Simulation summary

Compound, Case, Functional, Remark, Quadrupole coupling C_Q of ⁷¹Ga [MHz], Field-gradient asymmetry η
InGaZnO₄ with an amorphous structure, "Ga atom (bonded to 5 O; 2.51 Å from the defect) at interstitial H (charge -1; as a hydroxyl; nearest metals Ga at 2.5 Å, Ga at 2.5 Å, Zn at 2.6 Å, Zn at 3.0 Å and In at 3.3 Å)", r2SCAN, "such values missed their lab check; a learned potential made the glass; it may ionize in a larger cell; metals trap two of the electrons, and in HSE06 such forms are almost never as stable as charge +1; includes a lasting rearrangement of the glass", -11.6, 0.23